Calculations on the neutral Cu vacancy (9-fold site) in MgLaCu (P-62m) (27-atom cell, chemical potentials of the pure elements) with vdW-DF-cx (remark: doubtful: it includes the strain energy of another functional's geometry) yield a formation energy E_f of 0.92 eV. With HSE06 hybrid DFT, we obtain for a (001)-oriented film of ScPdGa (slab thickness of about 8 Å) a N(E) within ~0.2 eV of EF of 0.525 states/eV per atom. Calculations on the (100) surface plane of In₁₀Sn₄Bi (I4/m) (11.2 Å thick layer) with optB88-vdW (remark: doubtful: it includes the strain energy of another functional's geometry) yield a surface energy γ of 0.44 J/m2. With WC, we obtain for an In substitutional on Zn in ilmenite-type ZnSiO₃ (R-3) (1 out of 8) (remark: doubtful) a total magnetic moment per cell of 0.407 μB and a largest local magnetic moment (spin contribution) of 0.092 μB. With HSE06 hybrid DFT, we obtain for Br substituting for As in SC16 GaAs (Pa-3) (1 in 16) a calculated largest eigenvalue gap in the neighborhood of the Fermi level of 0.474 eV and a calculated highest occupied to lowest unoccupied eigenvalue gap of 0.474 eV. Measurements on undoped GaAs (F-43m) find a band gap of 1.43 eV (bulk). With optB86b-vdW, we obtain for a neutral O interstitial in MoPt2 (Cmcm) (36-atom cell) a N(E) within ~0.4 eV of EF of 0.611 states/eV per atom. With HSE06 hybrid DFT, we obtain for the (001) surface plane of CsTiTe₂ (C2/c) (5.9 Å thick layer) an electron affinity (EA) of 3.69 eV. With r2SCAN+rVV10, we obtain for a neutral Al-on-Ni antisite in Ni₂Al₉ (P2₁/c) (supercell of 44 atoms) a N(E) within ~0.4 eV of EF of 0.326 states/eV per atom. With DFT (PBEsol), we obtain for a Se substitutional on B in YNi₃AuB (P-31m) (1 out of 6) a substitution energy of 1.66 eV. With mBEEF, we obtain for Ti₆As₂O (C2/m) a calculated Eg of 0.00 eV. With HSE06 hybrid DFT, we obtain for the (110) surface plane of V₃W (Fm-3m) (6.4 Å thick layer) (remark: doubtful: it includes the strain energy of another functional's geometry) a surface energy γ of 3.01 J/m2. With mBJ, we obtain for Na₃Sr₃AsSb₂ (P-62m) a hole effective mass (harmonic mean over directions) of 0.345 m₀. With HSE06 hybrid DFT, we obtain for the (101) surface plane of Nb₅VW₄ (P4/mmm) (9.4 Å thick layer) (remark: doubtful: it includes the strain energy of another functional's geometry) a surface energy γ of 3.33 J/m2. Calculations on the (100) surface of CaNiSb2 (P4/nmm) (8.6 Å film) with r2SCAN meta-GGA (remark: doubtful) yield a work function of 4.01 eV. Calculations on La5NO2Se4 (C2/m) with SevenNet-0 (machine-learned potential) yield a B0 of 64 GPa. Calculations on ZnAlGaSeTe₃ (P1) with HSE06 hybrid DFT yield a volume per atom of 29.3 A^3/atom. Calculations on Zr substituting for Ti in SnB2TiO6 (R-3) (1 in 4) with DFT (PBEsol) (remark: doubtful: the cell isn't fully relaxed) yield a calculated largest eigenvalue gap in the neighborhood of the Fermi level of 2.020 eV and a calculated highest occupied to lowest unoccupied eigenvalue gap of 2.020 eV. Calculations on a neutral Cu-on-Zn antisite in SrIrCuZn (R3m) (32-atom cell, chemical potentials of the pure elements) with r2SCAN meta-GGA yield a formation energy E_f of 0.65 eV. With PET-OMat-S (machine-learned potential), we obtain for the (10-11) surface plane of Au₇Ag₆ (R-3m) (4.6 Å thick layer) a surface energy γ of 0.70 J/m2. With vdW-DF-cx, we obtain for the (110) surface plane of Sc₅Ir₄In (P4/mmm) (8.8 Å thick layer) (remark: doubtful: it includes the strain energy of another functional's geometry) a surface energy γ of 2.09 J/m2. With HSE06 hybrid DFT, we obtain for the (0001) surface of Y2Se3 (R-3c) (9.6 Å film) an IP of 7.33 eV. With MACE-MPA-0 (machine-learned potential), we obtain for a Cd substitutional on Al in U₃Fe₂NiAl₃ (P-62m) (1 out of 9) a substitution energy of 1.05 eV. Calculations on ordered CuZn₁.₅Hg₀.₅BSe₄ (C2) with MACE-MPA-0 (machine-learned potential) yield a B0 of 66 GPa. With HSE06 hybrid DFT, we obtain for a N substitutional on O (site 4 of 4) in SrPbHf₂O₆ (Amm2) (1 out of 18) a calculated largest eigenvalue gap in the neighborhood of the Fermi level of 2.183 eV, a calculated highest occupied to lowest unoccupied eigenvalue gap of 2.145 eV, a total magnetic moment per cell of 1 μB and a largest local magnetic moment (spin contribution) of 0.694 μB. Calculations on a Li substitutional on Zn in ZnSnSb₂ (I-42d) (1 out of 8) with MACE-MPA-0 (machine-learned potential) yield a substitution energy of -0.30 eV. With r2SCAN meta-GGA, we obtain for Mn₂Ge (I4/mmm) a N(E) within ~0.2 eV of EF of 0.611 states/eV per atom, a spin polarization around the Fermi energy of -40.81 % and a largest local magnetic moment (spin contribution) of 3.948 μB. Calculations on the neutral C vacancy (site 1 of 6) in VSiC₂ (P3m1) (supercell of 48 atoms) with r2SCAN meta-GGA yield a N(E) within ~0.4 eV of EF of 0.367 states/eV per atom. With HSE06 hybrid DFT, we obtain for the (110) surface of Ti2Mo2Rh (I4/mmm) (8.8 Å film) a work function of 4.42 eV. With SCAN+rVV10, we obtain for Sc7Hf2 (P-31m) a N(E) within ~0.4 eV of EF of 1.514 states/eV per atom. With HSE06 hybrid DFT, we obtain for Sr₅LuO₁₂ (Cm) (close dopant pair) (remark: doubtful: it includes the strain energy of another functional's geometry) a pair binding energy (negative = bound) of -0.519 eV. With HSE06 hybrid DFT, we obtain for a N substitutional on O (4-fold site) in ordered Ba₀.₅Sr₀.₅SeO₄ (R-3) (3.12% N-doped) a calculated highest occupied to lowest unoccupied eigenvalue gap of 2.929 eV, a total magnetic moment per cell of 1 μB and a largest local magnetic moment (spin contribution) of 0.581 μB. Calculations on the (001) surface plane of Pd₅AuAl₆ (P2/m) (19.5 Å thick layer) with HSEsol yield a N(E) within ~0.2 eV of EF of 0.263 states/eV per atom.